r2SCAN molecular dynamics predicts that the recoil ejection of Ta from the surface of clean Ta(100) (outermost Ta atom (9 Ta–Ta bonds to the surface) given a recoil energy of 9.841 eV along the outward normal, 0.87 nm² cell, 0 K, single trajectory) has a site-projected magnetic moment of the Ta (atomic spheres) at 185.53 fs of 2.18 μ_B, a site-projected magnetic moment of the Ta (atomic spheres) at 233.53 fs of 2.15 μ_B and a site-projected magnetic moment of the Ta (atomic spheres) at 293.53 fs of 2.77 μ_B.